Computed values

crystal & symmetry & method & volume per atom [Å³ per atom] \\
\hline
CoCu₅ & P2/m, no. 10 & PET-OMat-S (machine-learned potential) & 11.7 \\
LaHgSi & P6₃/mmc, no. 194 & DFT-HSE06 & 24.7 \\